At the sX-LDA level, the (100) surface of In2BP3 (space group I-4m2) (3.7 Å film) (remark: doubtful: it includes the strain energy of another functional's geometry) shows a surface energy of 0.57 J/m².
At the DFT (r2SCAN) level, Pd substituting for In (next to 1 Cl and 5 I) in ordered InCl₀.₂₅I₀.₇₅ (space group Cmmm) (1 out of 16) (remark: doubtful: the cells may differ in a second way, such as a distortion that only some of them made, so their differences needn't come from the stated change) shows a computed widest gap near the Fermi level of 0.544 eV and a computed gap between filled and empty levels of 0.423 eV.
According to DFT (r2SCAN), Li substituting for Ir in Ir-Pd compound IrPd₇ (space group Fm3̄m) (1 out of 4) has a substitution energy of -1.08 eV.
At the vdW-DF2 level, Si substituting for As (4-fold site) in Ca2Ni4PAs3 (space group C222) (1 in 9) shows a density of states within about 0.4 eV of the Fermi level of 0.644 states/eV per atom.
According to vdW-DF2, Mo substituting for Hf in hafnium vanadium germanide (Hf₃V₂Ge₃) (space group P6₃/mcm) (1 out of 12) has a density of states within about 0.4 eV of the Fermi level of 0.651 states/eV per atom.
According to DFT (LDA), the Cr-Ir-Ru compound CrIr₄Ru (space group Amm2) has a density of states within about 0.4 eV of the Fermi level of 0.854 states/eV per atom.
At the LAK level, ordered Zr₅Zn₀.₅Cd₀.₅Pb₃ (space group P3̄1m) (remark: doubtful: it includes the strain energy of another functional's geometry) shows an energy of mixing from Zr5CdPb3 and Zr5ZnPb3 in the P63/mcm structure of 3.661 meV/atom.
At the DFT (r2SCAN) level, Zn substituting for Hg in ordered Cd₀.₇₅Hg₀.₂₅S (space group P4̄3m) (1 out of 4) (remark: doubtful) shows a substitution energy of -1.49 eV.
At the optB88-vdW level, a (110) slab of zirconium titanium niobium nitride (ZrTi₂Nb₂N₅) (space group I4mm) (8.7 Å slab) (remark: doubtful: it includes the strain energy of another functional's geometry) shows a surface energy of 1.46 J/m².
According to BLYP, the ε-dititanium nitride(001) surface (space group P4₂/mnm) (7.5 Å slab) has a density of states within about 0.2 eV of the Fermi level of 1.048 states/eV per atom.
At the PET-OMat-S (machine-learned potential) level, a neutral Ir vacancy (14-fold site) in V-Ir-Al compound V₃Ir₄Al₈ (space group Pm3̄m) (30-atom supercell, referenced to the pure elements) shows a formation energy of 3.02 eV.
According to DFT (LDA), a neutral Ga vacancy (site 6 of 7) in Ga7P3As3Sb (space group Cm) (42-atom cell) has a computed gap between filled and empty levels of 0.000 eV.
According to DFT-PBEsol, a (100) slab of Nb-Ir compound NbIr (space group Pmma) (6.8 Å slab) has a density of states within about 0.2 eV of the Fermi level of 1.141 states/eV per atom.
At the DFT-PBEsol level, a (100) surface slab of Sc-Au-Zn compound Sc₂Au₂Zn₃ (thickness t ≈ 9 Å (ordered-cell indices)) shows a density of states within about 0.2 eV of the Fermi level of 0.771 states/eV per atom.
According to DFT (r2SCAN), lutetium iridium oxide (Lu₆IrO₁₂) (space group R3̄) has a net magnetic moment of 0.16 μB per atom.
According to DFT-PBEsol, lithium ruthenium oxide (LiRuO₃) (space group R3̄c) has a bulk modulus of 180 GPa.
According to MGGAC, Fe substituting for Cr in CrRu2Sn (space group R-3m) (1 in 8) has a spin polarisation near the Fermi level of 15.26 %, a net spin moment of the cell of 2.458 μB and a largest spin moment on one atom of 3.443 μB.
At the DFT (r2SCAN) level, N substituting for S in Ba2Ca2SbBiS (space group I4mm) (1 in 5) shows a lattice constant a of 5.188 Å, a lattice constant c of 18.20 Å, a mean distance from the doped site to its 4 nearest neighbours of 2.356 Å and a change in volume per atom of -2.796 %.
According to optB88-vdW, the Ca-Cu compound Ca₄Cu (space group Pm3̄m) (remark: doubtful) has a density of states within about 0.4 eV of the Fermi level of 1.006 states/eV per atom.
At the hybrid DFT (HSE06) level, the (10-10) surface of MgCuSb (space group P63mc) (15.0 Å film) shows a density of states within about 0.2 eV of the Fermi level of 0.114 states/eV per atom.
At the DFT (LDA) level, Si substituting for Rh in CsCl-type RhIn (1 out of 16) shows a density of states within about 0.4 eV of the Fermi level of 0.496 states/eV per atom.
At the HSE03 level, a neutral Ba vacancy in infinite-layer barium cuprate (32-atom host supercell) shows a density of states within about 0.4 eV of the Fermi level of 0.222 states/eV per atom.
According to MACE-MPA-0 (machine-learned potential), lead mercury selenide (PbHg₃Se₄) (space group I4̄2m) has a volume of 33.6 Å³ per atom.
According to DFT (r2SCAN), a neutral Pd vacancy in Pd-Au compound Pd₂Au (space group I4/mmm) (27-atom host supercell) has a density of states within about 0.4 eV of the Fermi level of 1.136 states/eV per atom.